DFT results

compound, symmetry, system, theory, remark, result
Ca₃Rh₈B₆, Fmmm, "structure optimized with r2SCAN, axes chosen so that c > b > a", LAK, -, "specific Sharvin conductance, (001) plane 0.321 ×10¹⁵ S/m²; specific Sharvin conductance, (100) plane 0.352 ×10¹⁵ S/m²; specific Sharvin conductance, (010) plane 0.293 ×10¹⁵ S/m²; specific Sharvin conductance, (110) plane 0.340 ×10¹⁵ S/m²; specific Sharvin conductance, (101) plane 0.357 ×10¹⁵ S/m²; specific Sharvin conductance, (011) plane 0.323 ×10¹⁵ S/m²"
γ′-Cu₃Al, -, in the setting with a < b, RPBE, not checked against measurements, "specific Sharvin conductance, (111) plane 0.975 ×10¹⁵ S/m²; mean ballistic G/A, averaged over all planes 0.967 ×10¹⁵ S/m²"
ZrPdSb, Pnma, "r2SCAN-relaxed structure, b < a < c", r²SCAN, -, "specific Sharvin conductance, (001) plane 0.255 ×10¹⁵ S/m²; specific Sharvin conductance, (100) plane 0.308 ×10¹⁵ S/m²; specific Sharvin conductance, (010) plane 0.226 ×10¹⁵ S/m²; specific Sharvin conductance, (110) plane 0.250 ×10¹⁵ S/m²; specific Sharvin conductance, (101) plane 0.310 ×10¹⁵ S/m²; specific Sharvin conductance, (011) plane 0.233 ×10¹⁵ S/m²"
BaCuBi, P6₃/mmc, r²SCAN geometry, r²SCAN, "without dispersion, so weakly bound layers or chains may lie too far apart; its Fermi surface is small, so slight doping could change this greatly; it has a gap, or nearly one, in some functional, so may be no metal", "specific Sharvin conductance, (0001) plane 0.00465 ×10¹⁵ S/m²; specific Sharvin conductance, (101̄0) plane 0.00813 ×10¹⁵ S/m²; specific Sharvin conductance, (112̄0) plane 0.00819 ×10¹⁵ S/m²; specific Sharvin conductance, (101̄1) plane 0.00775 ×10¹⁵ S/m²"
TaPtTe5, Cmcm, "r2SCAN structure, axes a < b < c", r²SCAN with spin–orbit coupling, "without dispersion, so weakly bound layers or chains may lie too far apart", "specific Sharvin conductance, (001) plane 0.170 ×10¹⁵ S/m²; specific Sharvin conductance, (100) plane 0.237 ×10¹⁵ S/m²; specific Sharvin conductance, (010) plane 0.0383 ×10¹⁵ S/m²; specific Sharvin conductance, (110) plane 0.230 ×10¹⁵ S/m²; specific Sharvin conductance, (101) plane 0.235 ×10¹⁵ S/m²; specific Sharvin conductance, (011) plane 0.118 ×10¹⁵ S/m²"
filled skutterudite LaRu₄P₁₂, -, r²SCAN geometry, GGA-PBEsol, -, "specific Sharvin conductance, (001) plane 0.144 ×10¹⁵ S/m²; specific Sharvin conductance, (110) plane 0.153 ×10¹⁵ S/m²; specific Sharvin conductance, (111) plane 0.158 ×10¹⁵ S/m²"
CsC₈, P6/mmm, r²SCAN geometry, r²SCAN with spin–orbit coupling, -, "specific Sharvin conductance, (0001) plane 0.0827 ×10¹⁵ S/m²; specific Sharvin conductance, (101̄0) plane 0.412 ×10¹⁵ S/m²; specific Sharvin conductance, (112̄0) plane 0.428 ×10¹⁵ S/m²; specific Sharvin conductance, (101̄1) plane 0.342 ×10¹⁵ S/m²"
SrPtAs, P63/mmc, r2SCAN structure, HSE, -, "specific Sharvin conductance, (0001) plane 0.151 ×10¹⁵ S/m²; specific Sharvin conductance, (101̄0) plane 0.580 ×10¹⁵ S/m²; specific Sharvin conductance, (112̄0) plane 0.602 ×10¹⁵ S/m²; specific Sharvin conductance, (101̄1) plane 0.543 ×10¹⁵ S/m²"